HSE12s gives ScHfN₂ (112̄0) in R3̄m, rhombohedral (9.5 Å film) (remark: doubtful: it includes the strain energy of another functional's geometry) a specific surface energy of 3.24 J/m^2. HISS gives the (001) surface of MgNb2S4 in Pnnm (8.4 Å film) (remark: doubtful: it includes the strain energy of another functional's geometry) a specific surface energy of 1.62 J/m^2. DFT-PBEsol gives La₅Ir₂Zn₅ (100) in C2/m, monoclinic (17.2 Å film) a specific surface energy of 1.03 J/m^2. DFT-r2SCAN predicts that CuPS (010) in Pnma, orthorhombic (8.8 Å film) has a specific surface energy of 0.53 J/m^2. PET-OMat-S (machine-learned potential) gives V₃Al (110) in P4/mmm, tetragonal (10.8 Å film) a specific surface energy of 2.37 J/m^2. MACE-MPA-0 (machine-learned potential) gives Ti₃Sn (010) in Cmcm, orthorhombic (15.6 Å film) a specific surface energy of 1.42 J/m^2. DFT-HSE06 gives rutile-type iridium dioxide (101) (10.3 Å film) (remark: doubtful: it includes the strain energy of another functional's geometry) a specific surface energy of 1.96 J/m^2. DFT-r2SCAN gives LaRu₂Si₂N (100) in I4/mmm, tetragonal (8.1 Å film) a specific surface energy of 2.04 J/m^2.